cubic Pd4Al(001) slab in P213, cubic, t_film = 9.9 Å by HISS → E_vac − E_F 4.54 eV
orthorhombic AgCuAu2Sn2(010) slab in Cmme, orthorhombic, t_film = 6.6 Å by DFT (LDA) → E_vac − E_F 4.59 eV
NiCu2Al2, (0001) film, approximately 10 Å thick, indexed in the ordered unit cell, with Mn on the outermost Al sites by DFT-PBEsol → E_vac − E_F 4.31 eV
Hf2IrSi2, (100) film, approximately 8 Å thick, indexed in the unit cell of the ordered structure by DFT-PBEsol → E_vac − E_F 4.43 eV
orthorhombic Ba3Au(110) slab in Cmcm, orthorhombic, t_film = 8.4 Å by TM → E_vac − E_F 2.36 eV
monoclinic Zr3FeCu(100) slab in C2/m, monoclinic, t_film = 15.7 Å by DFT-PBEsol → E_vac − E_F 3.00 eV
orthorhombic YbPtGe(010) slab in Pnma, orthorhombic, t_film = 4.4 Å by DFT-PBEsol → E_vac − E_F 3.57 eV
CaY2Zn2, (100) film, approximately 12 Å thick, indexed in the unit cell of the ordered structure by DFT-PBEsol → E_vac − E_F 3.45 eV
tetragonal Ti2Nb(001) slab in I4/mmm, tetragonal, t_film = 17.5 Å by DFT (LDA) → E_vac − E_F 3.57 eV
Zr2BiO2 in I4/mmm, (101) surface, 3.5 Å film by DFT-HSE06 → E_vac − E_F 3.10 eV
hexagonal Rh3Sn(10-10) slab in P63/mmc, hexagonal, t_film = 4.8 Å by r2SCAN+SOC → E_vac − E_F 4.66 eV
orthorhombic Mg4La2PtAg(110) slab in Amm2, orthorhombic, t_film = 9.7 Å by DFT-PBEsol → E_vac − E_F 3.53 eV
V4N3, (100) film, roughly 8 Å in thickness, outermost V sites occupied by Cr by DFT-PBEsol (remark: doubtful) → E_vac − E_F 4.13 eV
tetragonal Co2AgAl3(110) slab in P4/mmm, tetragonal, t_film = 10.0 Å by DFT-r2SCAN → E_vac − E_F 4.79 eV
tetragonal RuAl2(101) slab in I4/mmm, tetragonal, t_film = 14.6 Å by DFT-r2SCAN → E_vac − E_F 4.38 eV
tetragonal TaRhCoZn(100) slab in I-4m2, tetragonal, t_film = 8.0 Å by DFT-PBEsol → E_vac − E_F 4.68 eV
tetragonal HfCoSi(100) slab in I4/mmm, tetragonal, t_film = 3.7 Å by DFT-PBEsol → E_vac − E_F 4.51 eV
La3Al2Sn2 in Immm, (010) surface, 4.6 Å film by DFT-HSE06 → E_vac − E_F 3.14 eV
Pd7Cu4In in P-1, (001) surface, 6.6 Å film by DFT-PBEsol → E_vac − E_F 5.16 eV
tetragonal MgCoGe(100) slab in P4/nmm, tetragonal, t_film = 5.8 Å by HISS → E_vac − E_F 4.12 eV
monoclinic TaWMo3S10 in Cm, monoclinic, sheet, 2 layers thick by DFT (LDA) → E_vac − E_F 6.06 eV
tetragonal RbCuFCl2(100) slab in I4/mcm, tetragonal, t_film = 3.6 Å by DFT-r2SCAN → E_vac − E_F 6.05 eV
LaPd2Ga in P63/mmc, (10-10) surface, 7.6 Å film by DFT-HSE06 → E_vac − E_F 3.27 eV
tetragonal Ba2Cu3Se2O2(100) slab in I4/mmm, tetragonal, t_film = 6.0 Å by DFT-PBEsol (remark: doubtful) → E_vac − E_F 3.84 eV
cubic SrPtGe(001) slab in P213, cubic, t_film = 9.9 Å by MS1 → E_vac − E_F 3.22 eV
La3Pt3P2, (001) film, approximately 8 Å thick, indexed in the ordered unit cell, with Ag on the outermost Pt sites by DFT-HSE06 → E_vac − E_F 3.41 eV
Fe5CoNi4, (110) film, t_film ≈ 8 Å, surface ∥ parent {310}_tet, Pt replacing the outermost Fe by DFT-r2SCAN → E_vac − E_F 4.55 eV
tetragonal FeRhPd(110) slab in P4/nmm, tetragonal, t_film = 7.6 Å by DFT-PBEsol → E_vac − E_F 4.90 eV
orthorhombic LaFeSi2(001) slab in Cmcm, orthorhombic, t_film = 8.0 Å by DFT-PBEsol → E_vac − E_F 3.71 eV
Sr6Pt2Au in P-31m, (11-20) surface, 7.4 Å film by SOGGA → E_vac − E_F 2.52 eV
hexagonal Sc3ZnAl3Ge2(10-10) slab in P-62m, hexagonal, t_film = 5.9 Å by DFT-r2SCAN (remark: doubtful) → E_vac − E_F 3.31 eV
trigonal IrNi2Sb6(10-10) slab in P-31m, trigonal, t_film = 11.5 Å by DFT-HSE06 → E_vac − E_F 4.67 eV